| Compound | Space group | Functional | ΔHf [eV/atom] |
|---|---|---|---|
| Ni₃Ag₅ | Cmmm | r2SCAN | 0.3 |